Calculated properties

## C8H16CuIN2 (space group C222_1, no. 20)
r²SCAN+rVV10 results
electron effective mass: 1.40 m₀

## Ba2In2Ge (space group C2/m, no. 12)
DFT (r2SCAN) results
stiffness coefficient c11: 52.7 GPa
stiffness coefficient c12: 20.9 GPa
stiffness coefficient c13: 21.6 GPa
stiffness coefficient c22: 60.6 GPa
stiffness coefficient c23: 18.8 GPa
stiffness coefficient c33: 54.5 GPa

## Sr2MgPd4Sb3 (space group P-4m2, no. 115)
DFT (r2SCAN) results
stiffness coefficient c11: 126 GPa
stiffness coefficient c12: 37.9 GPa
stiffness coefficient c13: 71.5 GPa
stiffness coefficient c33: 112 GPa
stiffness coefficient c66: 21.5 GPa

## TlUSe3 (space group C2/m, no. 12)
r²SCAN+rVV10 results
Tl 6s orbital occupancy per atom: 1.9
VBM-referenced center of mass of the occupied Tl 6s partial DOS: -4.49 eV
Tl 6p orbital occupancy per atom: 0.9
U 6d orbital occupancy per atom: 2.6
U 5f orbital occupancy per atom: 2.8
VBM-referenced center of mass of the occupied U 5f partial DOS: -1.15 eV

## HgThV2O8 (space group I-4m2, no. 119)
DFT (r2SCAN) results
shortest V–O bond length: 1.71 angstrom
shortest Th–O bond length: 2.33 angstrom
shortest Hg–O bond length: 2.37 angstrom

## Fe5Zn2Ga (space group I4/mmm, no. 139)
DFT (r2SCAN) results
Js: 1.50 T
DOS spin polarization at EF: -48 %

## Li4MnHfO6 (space group C2, no. 5)
r²SCAN+U shifted to the HSE06 gap results
long-wavelength index of refraction: 2.03
optical permittivity ε_opt: 4.12
real refractive index (589 nm): 2.09
birefringence in the long-wavelength limit: 0.093
Δn(589 nm): 0.107
Abbe's number: 23

## LiNiPt2 (space group Cmmm, no. 65)
DFT (r2SCAN) results
abs(m_spin) on Ni (SOC): 0.75 μ_B

## Ho2Ni12P7 (space group P-6, no. 174)
DFT (r2SCAN) results
shear modulus G: 79.0 GPa
modulus of elasticity in tension: 208 GPa
Poisson's coefficient ν: 0.32
volumetric mass density: 8.16 g/cc
modulus of hydrostatic compression: 188 GPa
Ranganathan–Ostoja-Starzewski anisotropy index: 0.02

## Ag3Sc3ZrS8 (space group R-3m, no. 166)
DFT (r2SCAN) results
volume per atom: 20.6 A^3/atom

## RbH2AsO3Se (space group Cm)
DFT (r2SCAN) results
electron mass 9° off the c-axis: 0.39 m₀
electron effective mass me* along the b direction: 0.75 m₀
effective mass of conduction electrons along a direction inclined 9° to the reciprocal lattice vector a*: 0.79 m₀

## LaIr2In7 (space group I4/mmm, no. 139)
DFT (r2SCAN) results
energy width ΔE of the hyperbolic window: 0.00 eV
average imaginary part of the interband relative permittivity (800–2500 nm): 32

## Hf4MnZn3 (space group P4/mmm)
DFT (r2SCAN) results
stiffness coefficient c11: 212 GPa
stiffness coefficient c12: 98.9 GPa
stiffness coefficient c13: 107 GPa
stiffness coefficient c33: 171 GPa
stiffness coefficient c44: 83.3 GPa
stiffness coefficient c66: 86.8 GPa

## NH5VSe2O7 (space group P2_1/m, no. 11)
r²SCAN+U results
first-order pressure coefficient of the electronic gap: -138 meV/GPa
computed band gap volume deformation potential: 4.37 eV
computed dE_g^dir/d ln V: 4.05 eV
relative change in magnetic moment per unit volumetric strain, (dM/M)/(dV/V): 0.17
modulus of hydrostatic compression: 31.7 GPa

## K2Hg2IrO6 (space group C2/m, no. 12)
r²SCAN shifted to the HSE06 gap results
computed E_onset − Eg: 0.02 eV
photon energy hν at the 10 per micron onset of direct absorption: 2.14 eV
α_dir(589 nm): 0.00 per μm
ideal PCE at 0.5 μm absorber thickness (direct transitions only): 17.3 %

## Li2ScNpSe4 (space group P2/m)
r²SCAN shifted to the HSE06 gap results
refractive index at 589 nm nearly normal to the bc plane: 2.56
refractive index at 589 nm at 7° to the c axis: 3.11
index of refraction along b at a wavelength of 589 nm: 3.47